Computed values

Crystal	Space group	System	Functional	Result
Ge1 Mg1 O6 Te1	P-31c	neutral Mg vacancy (V_Mg), Mg-rich limit	r2SCAN	formation energy before geometry optimization 11.56 eV; change in net magnetisation 2 Bohr magnetons
Cs1 Eu1 S4 Si1	P2_12_12_1	neutral Cs vacancy (V_Cs), Cs-rich limit	r²SCAN+rVV10	formation energy before geometry optimization 4.72 eV; change in net magnetisation -1 Bohr magnetons
Al4 O8 Si1	C2/m	neutral Al vacancy (V_Al), under Al-rich conditions, 4i site with fractional coordinates 0.46, 0, 0.28	r2SCAN	formation energy before geometry optimization 13.16 eV; change in net magnetisation 3 Bohr magnetons
ordered In0.75Al0.25As	P-43m	neutral In vacancy (V_In), In-rich limit	r²SCAN+rVV10	formation energy before geometry optimization 4.30 eV